Computed values

compound	symmetry	case	functional	net magnetic moment μ [μ_B/atom]
CoNiCl6	P-31m	-	vdW-DF-cx	0.1
MgV5O12	C2	+1% uniaxial strain along [100]	HSE12s	0.2